Task: estimate the GGA-PBE result for a sheet of WTiMoS6 (-1% uniaxial strain in its plane, at right angles to a shortest lattice vector).
Answer: in-plane lateral strain 0.242 %

Q: What does GGA-PBEsol give for a sheet of NiFePBr (+1.6% uniaxial strain in its plane, at right angles to a shortest lattice vector)?
A: The in-plane lateral strain is -0.344 %.

Q: What does GGA-PBEsol give for an atomically thin sheet of germanium monoselenide (+0.75% uniaxial strain along the shortest lattice vector)?
A: The in-plane lateral strain is -0.606 %.

Q: What does GGA-PBE give for an atomically thin sheet of HfSnSe2S2 (uniaxially strained in-plane by +0.8%, normal to a shortest lattice vector)?
A: The in-plane lateral strain is -0.175 %.

Task: estimate the GGA-PBEsol result for a sheet of MoTe4Br (+1% uniaxial strain in its plane, at right angles to a shortest lattice vector).
Answer: in-plane lateral strain -0.005 %

Task: estimate the DFT-LDA result for an atomically thin sheet of WReS4 (uniaxially strained in-plane by -2%, normal to a shortest lattice vector).
Answer: in-plane lateral strain 0.533 %

Q: What does GGA-PBEsol give for an atomically thin sheet of Ni2PClBr2 (uniaxially strained in-plane by -3%, normal to a shortest lattice vector)?
A: The in-plane lateral strain is 0.244 %.

Task: estimate the GGA-PBEsol result for an atomically thin sheet of ordered W0.5Mo0.5Se2 (uniaxially strained in-plane by +1.2%, normal to a shortest lattice vector).
Answer: in-plane lateral strain -0.220 %

Task: estimate the GGA-PBE result for an atomically thin sheet of cuprous iodide (uniaxially strained in-plane by -3%, normal to a shortest lattice vector) (remark: doubtful).
Answer: in-plane lateral strain -0.025 %

Task: estimate the GGA-PBEsol result for an atomically thin sheet of ordered Hf0.5Zr0.5SnSe4 (uniaxially strained in-plane by +1.2%, normal to a shortest lattice vector).
Answer: in-plane lateral strain -0.218 %

Task: estimate the r²SCAN result for a sheet of SnPtS2Se2 (+1% uniaxial strain in its plane, at right angles to a shortest lattice vector).
Answer: in-plane lateral strain -0.199 %

Q: What does GGA-PBE give for an atomically thin sheet of ordered W0.5Mo0.5SSe (+0.8% uniaxial strain along the shortest lattice vector)?
A: The in-plane lateral strain is -0.175 %.